Calculations on AuCdSn₂ in P3̄m1 with PET-OMat-S (machine-learned potential) (remark: without LO-TO splitting) yield a highest zone-center phonon of 142 cm-1.

With WC, we obtain for a sheet of CoO2 (+3.2% uniaxial strain in its plane, at right angles to a shortest lattice vector, other dimensions held) a work function of 7.71 eV.

With PBE, we obtain for an ultrathin sheet of Al₂SeS a lowest optical phonon at the zone centre (negative if imaginary) of 71.94 cm⁻¹.

Calculations on TiTaAl₂ in Pmmm (at 3 gigapascals) with PBE yield a density of states within about 0.2 eV of the Fermi level of 0.640 states/eV per atom and a mean Fermi velocity of 4.141 10⁵ m/s.